DFT results

According to r2SCAN, a neutral Se vacancy defect (Vac<sub>Se</sub>) in hexagonal Mo<sub>9</sub>Se<sub>11</sub> (P6<sub>3</sub>/m, hexagonal) (Se-rich regime) has a formation energy of 2.50 eV.